Within HSE06, TiPdCuAu (space group I-4m2) is found to have a density of states N(E) averaged over approximately EF ± 0.2 eV of 0.319 states/eV per atom, a spin polarisation in the vicinity of the Fermi level of 20.32 % and a largest single-site spin moment (m_max) of 0.668 μB.

NbWO5 (space group Amm2) was studied in r2SCAN, where its density of states N(E) averaged over approximately EF ± 0.2 eV equals 0.516 states/eV per atom.

Ta4Mo (space group I4/m) was studied in HSEsol, where its density of states N(E) averaged over approximately EF ± 0.2 eV equals 0.801 states/eV per atom.

YLaAgCu (space group F-43m) was studied in HSEsol, where its density of states N(E) averaged over approximately EF ± 0.2 eV equals 0.538 states/eV per atom.

Within r2SCAN, Cd4SeTe3 (space group R-3m) is found to have a density of states N(E) averaged over approximately EF ± 0.2 eV of 0.350 states/eV per atom.

cobalt distannide (space group Fm-3m) (under biaxial strain of +1% in the (001) plane) was studied in optB88-vdW, where its density of states N(E) averaged over approximately EF ± 0.2 eV equals 0.681 states/eV per atom, its average Fermi velocity equals 4.783 10⁵ m/s, its E(ε) − E(0) equals 2.020 meV per atom and its mean in-plane stress σ∥ (positive = tensile) equals 1.446 GPa.

Zr3IrCuNiAl3 (space group P-6) was studied in WC, where its density of states N(E) averaged over approximately EF ± 0.2 eV equals 0.378 states/eV per atom.

Within vdW-DF-cx, La2Ag3AuSi4 (space group C222) (pressurized to 4.5 GPa) is found to have a density of states N(E) averaged over approximately EF ± 0.2 eV of 0.247 states/eV per atom.

Within LDA (VWN), Y2Cu2Ga (space group Cmmm) is found to have a density of states N(E) averaged over approximately EF ± 0.2 eV of 0.730 states/eV per atom.

Within AM05, CaCuAl (space group P-62m) is found to have a density of states N(E) averaged over approximately EF ± 0.2 eV of 0.528 states/eV per atom.

Within WC, palladium diantimonide (space group Pnnm) (uniaxial strain ∥ [010]: +2.4%) is found to have a density of states N(E) averaged over approximately EF ± 0.2 eV of 0.409 states/eV per atom, an E(ε) − E(0) of 5.662 meV per atom and a tension-positive uniaxial stress of 2.955 GPa.

nickel trialuminide (space group Cmcm) was studied in mBEEF (remark: doubtful: it relaxed to a cell whose proportions differ from the given one's by over 8%), where its density of states N(E) averaged over approximately EF ± 0.2 eV equals 0.231 states/eV per atom.

Within LDA, Mo6GaSb (space group Pm-3) is found to have a density of states N(E) averaged over approximately EF ± 0.2 eV of 0.475 states/eV per atom.

LaRu2P2 (space group I4/mmm) was studied in HSE06, where its density of states N(E) averaged over approximately EF ± 0.2 eV equals 0.371 states/eV per atom.

Zr2AuGa (space group P4/mmm) was studied in LDA, where its density of states N(E) averaged over approximately EF ± 0.2 eV equals 0.771 states/eV per atom and its average Fermi velocity equals 4.184 10⁵ m/s.

Within PBEsol, BaPdZn2Si (space group I4mm) (+3% shear strain between [110] and [001]) is found to have a density of states N(E) averaged over approximately EF ± 0.2 eV of 0.459 states/eV per atom, an E(ε) − E(0) of 1.964 meV per atom and a shearing stress (τ) of 1.080 GPa.